- aqueous oxidation of the Si-Si bond of SiH(OSiH3)2-SiH3 (a cluster model of silicon's native oxide) by HO2⁻, stepwise oxidative pathway, 1 M etchant, 3 added explicit waters: ωB97M-V/SMD//B3LYP-D4 (remark: this method missed its lab check) gas-phase electronic energy term in the Gibbs free energy barrier ΔG‡ at 25 °C 65.7 kJ/mol, continuum solvation component of the Gibbs free energy barrier at 25 °C -21.2 kJ/mol, ΔZPE term of the free-energy barrier ΔG‡ at 25 °C -8.0 kJ/mol, ΔH‡_thermal (25 °C, excl. ZPE) 2.2 kJ/mol, entropy term (-TΔS) of the free energy barrier at 25 °C -4.2 kJ/mol
- otherwise H-terminated 4H-SiC(11-20), reaction H(g) + NH2* → NH* + H2(g) (abstraction by a radical) at a surface Si atom, H bonded to a neighbouring C, A = 1.07 nm² per cell: transition-state theory on ωB97M-V//r2SCAN+rVV10 with a CCSD(T) cluster correction (remark: r2SCAN+rVV10 missed its lab check on barriers) log₁₀ of the rate of crossing the barrier from the gas, per free site, in s⁻¹, at p = 1 Torr and T = 1100 °C 2.7, log₁₀ of the rate of crossing the barrier from the gas, per free site, in s⁻¹, at p = 1 Torr and T = 1350 °C 3.1, log₁₀ of the rate of crossing the barrier from the gas, per free site, in s⁻¹, at p = 1 Torr and T = 1600 °C 3.4
- the gas-phase oxygen transfer MoO2Cl2 + CO → MoOCl2 + CO2: r2SCAN-D4//ωB97X-D3(BJ) (remark: the same calculation in ωB97M-V missed its lab check on transition metals' reaction enthalpies) ΔH<sub>r</sub>(T = 298 K) 55.4 kJ/mol
- isolated neutral C–W atom pair, lowest electronic state found, relative to the separated-atom limit: scalar-relativistic PBE0 (remark: not checked against measurements; lacks spin-orbit coupling, which matters here) V(r = 1.4 Å) -1.558 eV, V(r = 1.5 Å) -3.720 eV
- a single Mo adatom on Pt(111): transition-state theory on PBEsol with r2SCAN+rVV10's prefactor (remark: the same calculation in r2SCAN+rVV10 missed its lab check on barriers) hopping rate per path in the easiest direction at 25 °C 580000 s⁻¹, hopping rate per path in the easiest direction at 100 °C 1.6e+07 s⁻¹, hopping rate per path in the easiest direction at 250 °C 7.1e+08 s⁻¹, hopping rate per path in the easiest direction at 400 °C 5.8e+09 s⁻¹
- decomposition Al(C<sub>2</sub>H<sub>5</sub>)F<sub>2</sub>* → Al(C<sub>2</sub>H<sub>5</sub>)F* + F* over Al-terminated γ-TiAl(110): harmonic transition-state theory on optB88-vdW//rev-vdW-DF2 (remark: the same calculation in rev-vdW-DF2 missed its lab check on barriers) lg(k<sub>fwd</sub>/s⁻¹) at 200 °C 6.6, lg(k<sub>fwd</sub>/s⁻¹) at 300 °C 7.8, lg(k<sub>fwd</sub>/s⁻¹) at 400 °C 8.6, common logarithm of the rate constant of the back reaction in s⁻¹ per site, at 300 °C and unit coverages 11.3, log10 of the probability of reaction per surface impingement from the gas at 300 °C 0.0
- gas-phase silylation reaction SiCl(CH<sub>3</sub>)<sub>3</sub> + SiH<sub>4</sub> → CH<sub>3</sub>SiCl(CH<sub>3</sub>)SiH<sub>3</sub> + CH<sub>4</sub>: r2SCAN-D4//ωB97X-D3(BJ) (remark: not checked against measurements) activation enthalpy at 298 K relative to the separated reactants on the singlet surface 286.7 kJ/mol
- In_6 on α-cristobalite SiO<sub>2</sub>(101) with 4.9 F/nm², adsorbed without reacting with the surface: HSE06+D3(BJ)//r2SCAN+rVV10 (remark: the same calculation in r2SCAN+rVV10 missed its lab check; the flat form isn't level) energy of the heaped or upright form less the flat-lying form -0.25 eV
- CHOH adsorbed on Mo(110) already carrying 7.1 F adatoms per square nanometre, supercell area of 1.12 nm²: rev-vdW-DF2 (remark: the layer rearranges into a higher form than its reference, and a lower one may exist) adsorbate net charge from Bader charge analysis -0.76 e, adsorption-induced work function change -0.71 eV, top harmonic vibrational frequency of the adsorbed species 3499 cm-1
- isolated neutral H–Kr atom pair, lowest electronic state found, relative to the separated-atom limit: scalar-relativistic MP2 (remark: not checked against measurements) V(r = 0.25 Å) 468.1 eV, V(r = 0.3 Å) 314.0 eV, V(r = 0.35 Å) 223.1 eV, V(r = 0.4 Å) 165.0 eV, V(r = 0.45 Å) 125.1 eV, V(r = 0.5 Å) 96.16 eV
- the reaction SiCl2F2* → SiClF2* + Cl* on Si-terminated C49-TiSi2(021) (axes a < c < b): harmonic transition-state theory on RPBE//rev-vdW-DF2 (remark: the saddle is mainly another motion than the bond's breaking) common logarithm of the rate constant of the back reaction in s⁻¹ per site, at 300 °C and unit coverages -0.3, log10 of the probability of reaction per surface impingement from the gas at 300 °C -12.9
- amorphous 2:1:3 indium-gallium-zinc oxide, In atom (bonded to 5 O; 2.66 Å from the defect) at interstitial H (charge +1; as a hydroxyl; nearest metals Ga at 2.4 Å, In at 2.6 Å, In at 2.7 Å, In at 2.8 Å and In at 3.1 Å): LAK on r2SCAN geometries (remark: such values missed their lab check, which had only other elements; a learned potential made the glass) C_Q(¹¹⁵In) 141 MHz